Computed values

Formula	Symmetry	Case	Functional	Remark	Result
amorphous HfO2 with 6.7 OH per nm²	-	HfI4 adsorbed on a full inhibitor layer of acetylacetone (enol) (bound by Hacac + OH* → C5H7O2* + H2O; 3.3 per nm²), less one molecule per cell,, 1.19 nm² cell	transition-state theory on rev-vdW-DF2//r²SCAN+rVV10	not checked against measurements; one patch of a glass that a learned potential made; with estimated vibrations	Arrhenius parameter Ea of molecular desorption at 250 °C 0.97 eV; log10[k_des,mol (s⁻¹)] at 150 °C 7.0; log10[k_des,mol (s⁻¹)] at 250 °C 9.2; log10[k_des,mol (s⁻¹)] at 350 °C 10.7
N-doped Σ19 (116)[1-10] symmetric tilt grain boundary of bcc Mo	-	number of solute atoms per unit GB area = 1.63 nm⁻²	r2SCAN	this method missed its lab check	energy change on moving the solute from its most stable bulk Mo site to the most stable segregation site (negative if bound) -2.09 eV
T-phase (P42/nmc) ZrO2 (101) film with 8 layers of metal ions and vacuum on both sides	-	(a, b, c) = (3.6, 3.6, 5.2) Å for indexing, 2:1 F-for-O exchange on both faces, 4 O replaced per face per 45 Å² cell	r²SCAN+rVV10	not checked against measurements; it may have no barrier to the lower form; only metastable	average metal–oxygen bond distance for O bonded to 3 cations on the side with the lower vacuum level 2.11 Å; mean net Bader charge of O with 3 nearest-neighbor cations at the face with the lower E_vac -1.28 e; average metal–oxygen bond distance for O bonded to 4 cations on the side with the lower vacuum level 2.21 Å; mean net Bader charge of O with 4 nearest-neighbor cations at the face with the lower E_vac -1.34 e
gaseous NiF2	-	name: nickel difluoride	CCSD(T)//ωB97X-D3(BJ)	not checked against measurements	vertical ionisation energy (VIE) 12.51 eV; adiabatic ionization potential 12.28 eV; vertical electron affinity 2.17 eV; adiabatic electron affinity (EA_a) 2.22 eV; anion vertical electron detachment energy (VEDE) 2.57 eV
AlNi	No. 221	(100) cleavage, cleaved between atomic layers 1.43 Å apart, one surface Ni-terminated and the other Al-terminated	r2SCAN	r2SCAN probably overstates the clean faces' magnetism	tensile stress across the cleavage plane when rigidly opened by 1.05 Å 27.0 GPa; tensile stress across the cleavage plane when rigidly opened by 1.4 Å 21.6 GPa; tensile stress across the cleavage plane when rigidly opened by 1.9 Å 14.3 GPa; tensile stress across the cleavage plane when rigidly opened by 2.6 Å 6.30 GPa; tensile stress across the cleavage plane when rigidly opened by 3.6 Å 1.77 GPa
Si-H bond oxidation by H2SO5 in aqueous solution (Si cluster model Si(SiH3)3-H)	-	+3 explicit H2O, [preassociated etchant] = 1 M, one-step oxidation	ωB97M-V/SMD//B3LYP-D4	this method missed its lab check; B3LYP-D4 and ωB97M-V disagree, so the saddle may be misplaced; probably too high, as this functional overestimates saddles with a long O-O bond	gas-phase electronic term ΔE‡_gas of the Gibbs energy of activation at 25 °C 95.5 kJ mol⁻¹; continuum solvation contribution to ΔG‡ at 25 °C 0.2 kJ mol⁻¹; ZPE contribution to ΔG‡ at 25 °C -5.4 kJ mol⁻¹; finite-temperature enthalpy correction to the Gibbs free energy barrier (without ZPVE) at 25 °C 3.4 kJ mol⁻¹; −TΔS‡ at 25 °C 45.7 kJ mol⁻¹
defect complex of Sn_Ga and H near the interface of amorphous SiO2 on amorphous InGaZnO4	-	depth in a-InGaZnO4 = 0.2 Å, relative to interface 1	TASK	one site in one model; the glass itself may hold the carrier; the same calculation in HSE06 missed its lab check	(+2/0) charge transition level above the VBM of amorphous InGaZnO4 2.38 eV
single sulfur atom on a pristine suspended single-layer 1H-WS2 membrane	-	at the top of the permeation barrier	HSE06-D3(BJ) on r²SCAN+rVV10 geometries	bonds of the sheet break open; the guest pulls one of the sheet's atoms from its place; changing places with one of the sheet's atoms may be far easier; changing places with one of the sheet's atoms is probably far easier	computed Eg at Γ (81-atom periodic sheet) 1.51 eV
the gas-phase reaction Rh(C5Me5)(CO)2 + H2 → RhH(CO)2 + C5Me5H	-	-	r²SCAN-D4//PBE0-D3(BJ)	not checked against measurements	enthalpy change of the reaction at 298 K 190.3 kJ mol⁻¹
GaAs	-	hydrogen at the arsenic position, charge state -2, H relaxed off-center, resembling an interstitial–vacancy pair, free-carrier scattering neglected	HSE06 (partly with r²SCAN force constants) + T-matrix and Boltzmann transport	the same calculation in r2SCAN missed its lab check on dopants that give free carriers; the defect's scattering is probably a little low; may not be converged in the phonon mesh; from a small supercell, whose images affect the defect strongly; rough, as an atom is too loosely held to be harmonic	lattice thermal conductivity (LTC) with 1 × 10^17 defects/cm^3 at T = 300 K 45.6 W/mK; phononic thermal conductivity at 300 K with 1 × 10¹⁸ defects per cubic centimeter 42.3 W/mK; κph (T = 300 K, n_def = 1 × 10¹⁹ cm⁻³) 29.3 W/mK; lattice contribution to the thermal conductivity at 300 K with 1 × 10²⁰ defects per cm³ 9.60 W/mK
clean (100) surface of TiN	-	WCl5 adsorbed on a full inhibitor layer of butanethiol (bound by BuSH → C4H9S* + ½ H2; 5.6 per nm²), less one molecule per cell,, 1.78 nm² of surface per supercell	optB88-vdW//r²SCAN+rVV10	not checked against measurements; its electronic state is in doubt; the reference layer relaxed to a lower form	molecular adsorption energy (negative if bound) -0.93 eV
the aqueous cleavage of the Si-N bond of Si(NH2)3-NHSiH3 (a cluster model of silicon nitride) by HF with HCl	-	3 further explicit waters, etchant at 1 mol/L, its parts already together, a second alternative to the lowest path found, associative path	PBE0-D3(BJ)/SMD//B3LYP-D4	this method missed its lab check; ωB97M-V's Si-N barriers are far below those from measured etch rates	effective activation Gibbs energy at 25 °C (maximum rise above the lowest preceding minimum, reactants included) 64.0 kJ mol⁻¹
P–Y pair (neutral atoms, isolated)	-	zero of energy at infinitely separated atoms, lowest electronic state obtained	scalar-relativistic MP2	not checked against measurements	V(r = 0.6 Å) 651.3 eV; V(r = 0.7 Å) 402.2 eV; V(r = 0.8 Å) 265.2 eV; V(r = 0.9 Å) 176.8 eV; V(r = 1 Å) 116.9 eV; V(r = 1.1 Å) 76.67 eV
amorphous InGaZnO4 generated with a cooling rate of 3 K/ps	-	Zn atom (bonded to 4 O; to 5 O without the defect; 3.26 Å from the defect) at interstitial H (charge -1; as H on metal; nearest metals Zn at 1.7 Å, Ga at 1.8 Å, Ga at 3.0 Å, Zn at 3.3 Å and Ga at 3.3 Å)	LAK on r²SCAN geometries	such values missed their lab check; a learned potential made the glass; usually not the lowest form at this charge; includes a lasting rearrangement of the glass	⁶⁷Zn quadrupolar coupling constant C_Q 21.7 MHz
antipolar orthorhombic Pbca HfO2 with a strontium cation fraction of 3.12% and a compensating oxygen-vacancy concentration of 1.56% of O sites	-	epitaxial constraint: polar phase (001), biaxial strain 0%, orientation of lowest energy for this phase, 1 SQS, Hf31SrO63	PBEsol	not checked against measurements	pseudocubic lattice parameter, shortest axis 5.023 Å; median of the three pseudocubic lattice parameters 5.064 Å; longest pseudocubic lattice constant 5.240 Å
single Zr adatom on the Al/Zr-terminated surface of the CrB-type ZrAl(001) slab	-	unreconstructed surface	PBEsol	not checked against measurements; its lowest form is Zr on Al's site plus Al adatom; this ideal face wouldn't be stable in equilibrium	effective formation energy E_f,eff at T = 300 °C, referenced to the stoichiometric bulk -0.04 eV